Simulation summary

hydroxylated α-cristobalite SiO₂(101) (single silanols, 4.9 OH/nm²), band of the bend of OH bonded to Si (mixed with the Si-O stretch of OH bonded to Si; motion of the slab's own bonds; 2 modes per cell) at the reacting site after the step O-Mo(NMe2)3* → O-MoH(NMe2)2* + MeN=CH2 (earlier: Mo(NMe2)4 binds at O-H and loses NMe2 as HNMe2), simulation cell of 1.6 nm² | rev-vdW-DF2 (remark: not checked against measurements; the product may have lower forms) | infrared band strength per cell for out-of-plane polarisation: 33 km/mol